DFT results

Experimentally, unstrained ZrSi2 (Cmcm) has a band gap of 0 eV (metallic, no gap). vdW-DF-cx predicts that the zirconium silicide ZrSi2 in Cmcm, No. 63 (biaxially strained by +2% in the (010) plane) has a calculated electronic band gap of 0.00 eV.
r2SCAN gives the Al-Mo compound Al3Mo13 in Amm2, No. 38 a calculated electronic band gap of 0.00 eV.
Measurements on unstrained S (orthorhombic, Fddd) find a band gap of 2.6 eV. HSE06+D3 predicts that S in P21/c (-3.6% uniaxial strain along [001]) (remark: doubtful: the k-points may have missed a band edge, or a crossing of bands) has a calculated electronic band gap of 3.54 eV.
LDA gives the Pt-Cu compound Pt7Cu in Fm-3m, No. 225 (uniaxially strained by +2% along [111], zero transverse strain) a calculated electronic band gap of 0.00 eV.
HSE06 predicts that matlockite-type PbFBr has a calculated electronic band gap of 3.50 eV.
r2SCAN predicts that NaLa2TlSe3S in Pm, No. 6 has a calculated electronic band gap of 1.91 eV.
M05 gives LiBaCoH6 in F-43m a calculated electronic band gap of 4.79 eV.
PBEsol+SOC predicts that NpCuAsO in P4/nmm, No. 129 has a calculated electronic band gap of 0.00 eV.
PBEsol predicts that Rb8AgAuBr6 in Immm has a calculated electronic band gap of 2.35 eV.
mBJ predicts that GeF4 in I-43m, No. 217 (pressurized to 1 GPa) has a calculated electronic band gap of 9.61 eV.
HLE17 gives SbNO in I2_12_12_1, No. 24 a calculated electronic band gap of 1.66 eV.
HSE06 gives spinel CdAl2O4 in Fd-3m (at 4 GPa) a calculated electronic band gap of 4.61 eV.
HSE06 predicts that the Hf-Hg-Bi compound Hf6HgBi2 in P-62m, No. 189 (constrained to the Hf6ZnBi2 lattice) has a calculated electronic band gap of 0.00 eV.
MN12-SX gives the Yb-Co-Ga compound YbCo2Ga2 in I4/mmm, No. 139 (biaxially strained by -2% in the (001) plane) (remark: 4f levels left out) a calculated electronic band gap of 0.00 eV.
HSE06 predicts that the Mg-Sc-Ag compound MgScAg2 in P4/mmm, No. 123 has a calculated electronic band gap of 0.00 eV.
PBEsol+DMFT predicts that the V-Co-Ga compound VCo4Ga3 in Cmcm, No. 63 (pressurized to 10 GPa) has a calculated electronic band gap of 0.00 eV.